{"formula": "ZnGeAs2", "sg": "R3m", "case": "(0001)-oriented surface, terminated by Zn over As and, on the other side, terminated by As over Ge", "xc": "DFT (r2SCAN)", "γ_avg [J/m²]": 0.40, "half the trace of the mean surface stress tensor (tensile positive) [N/m]": 0.1}
{"formula": "karrooite (MgTi2O5)", "sg": "Cmcm", "case": "missing Ti atom", "xc": "r2SCAN with HSE06 band edges", "remark": "further charges may be stable", "no. of unpaired electrons for defect charge +2": 0.00, "no. of unpaired electrons for defect charge +1": 1, "no. of unpaired electrons for defect charge 0": 0.00, "no. of unpaired electrons for defect charge -1": 1, "no. of unpaired electrons for defect charge -2": 0.00, "no. of unpaired electrons for defect charge -3": 1}